Calculated properties

Crystal, Space group, Case, Theory, Remark, Electron band mass [m₀]
Mo3 S2 Se2 Te2, Cm, -, r2SCAN+rVV10, doubtful, 0.66
NaTaBr6, C2/m, "sheet, 1 layer", HSE06+D3, doubtful, 1.65
boron monoselenide, P-3m1, "2D sheet, 1-layer-thick film", LDA+SOC, doubtful, 0.31
Tl4ZnHgSn2S8, P2, -, r2SCAN meta-GGA, -, 0.68